Calculated properties

Formula; Symmetry; System; Theory; Remark; Result
tetragonal NbHfC2; P4/mmm; keeping the TaNbC2 lattice; PBEsol; -; "basal-plane ρλ 10.12 10⁻¹⁶ Ω m²; out-of-plane (c-axis) ρλ product 8.696 10⁻¹⁶ Ω m²"
trigonal AgW2; P-3m1; -; PBEsol; -; "basal-plane ρλ 9.753 10⁻¹⁶ Ω m²; out-of-plane (c-axis) ρλ product 7.978 10⁻¹⁶ Ω m²"
3C-Ag; -; (001) biaxial strain, ε = +1.5%; PBE; -; "basal-plane ρλ 8.697 10⁻¹⁶ Ω m²; out-of-plane (c-axis) ρλ product 8.785 10⁻¹⁶ Ω m²; strain energy per atom 1.769 meV atom⁻¹; direction-averaged in-plane stress σip (positive for tension) 1.050 GPa"
rhombohedral Ca2N; R-3m; (0001) biaxial strain, ε = +1.5%; PBEsol; -; "basal-plane ρλ 22.17 10⁻¹⁶ Ω m²; out-of-plane (c-axis) ρλ product 253.3 10⁻¹⁶ Ω m²; strain energy per atom 4.251 meV atom⁻¹; direction-averaged in-plane stress σip (positive for tension) 1.904 GPa"
trigonal PdTe2; P-3m1; (0001) in-plane biaxial strain of +2.4%, no out-of-plane cell relaxation; PBEsol; -; "basal-plane ρλ 13.08 10⁻¹⁶ Ω m²; out-of-plane (c-axis) ρλ product 16.03 10⁻¹⁶ Ω m²; strain energy per atom 14.61 meV atom⁻¹; direction-averaged in-plane stress σip (positive for tension) 3.869 GPa"
Ba2N; R-3m; +2% biaxial strain in the (0001) plane; PBEsol; -; "basal-plane ρλ 24.36 10⁻¹⁶ Ω m²; out-of-plane (c-axis) ρλ product 90.18 10⁻¹⁶ Ω m²; strain energy per atom 4.747 meV atom⁻¹; direction-averaged in-plane stress σip (positive for tension) 1.204 GPa"
Pd; Fm-3m; +2.4% uniaxial strain along [001]; PBEsol; -; "basal-plane ρλ 4.000 10⁻¹⁶ Ω m²; out-of-plane (c-axis) ρλ product 4.024 10⁻¹⁶ Ω m²; strain energy per atom 2.846 meV atom⁻¹; uniaxial normal stress (compression negative) 2.509 GPa"
hexagonal MoP; P-6m2; P = 4 GPa; r²SCAN; -; "basal-plane ρλ 12.92 10⁻¹⁶ Ω m²; out-of-plane (c-axis) ρλ product 9.109 10⁻¹⁶ Ω m²"
niccolite (NiAs); -; -; r²SCAN; -; "basal-plane ρλ 8.906 10⁻¹⁶ Ω m²; out-of-plane (c-axis) ρλ product 7.722 10⁻¹⁶ Ω m²"
rhombohedral Hf2CB; R-3m; -; PBEsol; -; "basal-plane ρλ 8.767 10⁻¹⁶ Ω m²; out-of-plane (c-axis) ρλ product 17.32 10⁻¹⁶ Ω m²"
InAuPdCu; P3m1; -; PBEsol; -; "basal-plane ρλ 10.95 10⁻¹⁶ Ω m²; out-of-plane (c-axis) ρλ product 11.94 10⁻¹⁶ Ω m²"
L10 CuAu; -; -; r²SCAN; -; "basal-plane ρλ 7.758 10⁻¹⁶ Ω m²; out-of-plane (c-axis) ρλ product 8.965 10⁻¹⁶ Ω m²"
hcp Hf; -; -; PBE; -; "basal-plane ρλ 15.27 10⁻¹⁶ Ω m²; out-of-plane (c-axis) ρλ product 11.81 10⁻¹⁶ Ω m²"
B2 LaMg; -; [001] axis strained uniaxially by -1%; r²SCAN; -; "basal-plane ρλ 15.53 10⁻¹⁶ Ω m²; out-of-plane (c-axis) ρλ product 16.40 10⁻¹⁶ Ω m²; strain energy per atom 0.225 meV atom⁻¹; uniaxial normal stress (compression negative) -0.241 GPa"
NiPtCu2; I4/mmm; -; PBEsol; -; "basal-plane ρλ 6.005 10⁻¹⁶ Ω m²; out-of-plane (c-axis) ρλ product 9.374 10⁻¹⁶ Ω m²; Voigt-Reuss-Hill Poisson ratio ν_VRH 0.368; longitudinal acoustic velocity (polycrystalline average) 4.750 km/s; shear sound speed (polycrystalline) 2.171 km/s; ΘD (elastic) 317.4 K"
gamma-AlTi; -; (001) biaxial strain, ε = +3%; r²SCAN; -; "basal-plane ρλ 8.230 10⁻¹⁶ Ω m²; out-of-plane (c-axis) ρλ product 10.91 10⁻¹⁶ Ω m²; direction-averaged in-plane stress σip (positive for tension) 4.747 GPa"
AlB2-type ScB2; -; -; PBE; -; "basal-plane ρλ 9.387 10⁻¹⁶ Ω m²; out-of-plane (c-axis) ρλ product 11.43 10⁻¹⁶ Ω m²"
tetragonal Al3Hf; I4/mmm; keeping the TiAl3 lattice; PBEsol; -; "basal-plane ρλ 14.30 10⁻¹⁶ Ω m²; out-of-plane (c-axis) ρλ product 14.71 10⁻¹⁶ Ω m²"
hexagonal PtNb; P63/mmc; -; r²SCAN; -; "basal-plane ρλ 8.868 10⁻¹⁶ Ω m²; out-of-plane (c-axis) ρλ product 10.80 10⁻¹⁶ Ω m²"
alpha-Zr; -; -; PBE; -; "basal-plane ρλ 16.34 10⁻¹⁶ Ω m²; out-of-plane (c-axis) ρλ product 10.53 10⁻¹⁶ Ω m²"
hexagonal Ta2NbCN2; P-6m2; -; PBEsol; -; "basal-plane ρλ 10.46 10⁻¹⁶ Ω m²; out-of-plane (c-axis) ρλ product 37.58 10⁻¹⁶ Ω m²; Voigt-Reuss-Hill Poisson ratio ν_VRH 0.232; longitudinal acoustic velocity (polycrystalline average) 7.027 km/s; shear sound speed (polycrystalline) 4.150 km/s; ΘD (elastic) 618.7 K"
Hf2TiCN2; P3m1; -; r²SCAN; -; "basal-plane ρλ 8.959 10⁻¹⁶ Ω m²; out-of-plane (c-axis) ρλ product 14.29 10⁻¹⁶ Ω m²; Voigt-Reuss-Hill Poisson ratio ν_VRH 0.215; longitudinal acoustic velocity (polycrystalline average) 6.747 km/s; shear sound speed (polycrystalline) 4.066 km/s; ΘD (elastic) 597.6 K"
hcp K; -; -; PBE+D4; doubtful: the cell may not be fully relaxed; "basal-plane ρλ 22.03 10⁻¹⁶ Ω m²; out-of-plane (c-axis) ρλ product 22.10 10⁻¹⁶ Ω m²; structural energy difference ΔE relative to the bcc phase -6.60 meV atom⁻¹"
alpha-Al; -; (001) biaxial strain, ε = -0.75%; PBEsol; -; "basal-plane ρλ 5.037 10⁻¹⁶ Ω m²; out-of-plane (c-axis) ρλ product 4.944 10⁻¹⁶ Ω m²"
fcc La; Fm-3m; -2% biaxial strain in the (001) plane; PBEsol; -; "basal-plane ρλ 6.748 10⁻¹⁶ Ω m²; out-of-plane (c-axis) ρλ product 6.487 10⁻¹⁶ Ω m²; strain energy per atom 5.074 meV atom⁻¹; direction-averaged in-plane stress σip (positive for tension) -1.287 GPa"
WMoN2; P-6m2; -; PBEsol; -; "basal-plane ρλ 5.964 10⁻¹⁶ Ω m²; out-of-plane (c-axis) ρλ product 4.698 10⁻¹⁶ Ω m²"
hcp Os; -; -; PBE; -; "basal-plane ρλ 6.489 10⁻¹⁶ Ω m²; out-of-plane (c-axis) ρλ product 4.384 10⁻¹⁶ Ω m²"
rhombohedral Y2Si; R-3m; -; LDA; -; "basal-plane ρλ 18.70 10⁻¹⁶ Ω m²; out-of-plane (c-axis) ρλ product 22.26 10⁻¹⁶ Ω m²"
tetragonal Ga3Zr; I4/mmm; keeping the TiGa3 lattice; PBEsol; -; "basal-plane ρλ 14.12 10⁻¹⁶ Ω m²; out-of-plane (c-axis) ρλ product 15.23 10⁻¹⁶ Ω m²"
hcp Cd; P63/mmc; [0001] axis strained uniaxially by +0.8%; PBEsol; -; "basal-plane ρλ 12.27 10⁻¹⁶ Ω m²; out-of-plane (c-axis) ρλ product 11.72 10⁻¹⁶ Ω m²"
NbIr; P4/mmm; -; PBEsol; -; "basal-plane ρλ 5.597 10⁻¹⁶ Ω m²; out-of-plane (c-axis) ρλ product 6.063 10⁻¹⁶ Ω m²"
AlB2-type NbB2; P6/mmm; -; r²SCAN; -; "basal-plane ρλ 6.136 10⁻¹⁶ Ω m²; out-of-plane (c-axis) ρλ product 5.851 10⁻¹⁶ Ω m²"